crystal & space group & system & expt. & method & remark & result \\
\hline
NbMoS₄ & Cm, #8 & - & - & r2SCAN+D3(BJ) & - & atomic volume 18 Å3/atom \\
wurtzite mercuric sulfide(112̄0) surface & P6₃mc, #186 & 6.2 Å film & bulk HgS (red HgS, P3121): band gap = 2.1 eV & DFT (PBEsol) & doubtful: the cells may differ in a second way, such as a distortion that only some of them made, so their differences needn't come from the stated change & calculated minimum direct band gap 2.158 eV \\
Li₃Sc & Pm3̄m, #221 & - & - & DFT (PBEsol) & - & heat of formation 0.3 eV atom⁻¹ \\
hexagonal vanadium disilicide(0001) surface & - & 6.4 Å film & - & DFT (PBEsol) & - & D(E) averaged from about 0.2 eV below to about 0.2 eV above EF 0.729 states/eV per atom; spin polarization ratio near the Fermi energy -1.89 %; highest spin moment of any atom 1.070 Bohr magnetons \\
YLuTa2O8 & C2 & Hf substituting for Ta (site 1 of 2), 1 in 4 & - & SCAN & - & total spin moment per cell 1 Bohr magnetons; highest spin moment of any atom 0.229 Bohr magnetons \\
B₂NP(112̄0) surface & R3m, #160 & 7.2 Å film & - & hybrid DFT (HSE06) & - & ionization potential (IP) 5.6 eV \\
Cu2WP2Cl2 & Fmm2 & sheet, 1 layer & - & SevenNet-0+D3(BJ) (machine-learned potential) & - & cleavage energy 0.4 J/m² \\
ordered W₀.₅Mo₀.₅O₃ & Pmc2₁, #26 & - & - & rVV10 & - & atomic volume 13 Å3/atom \\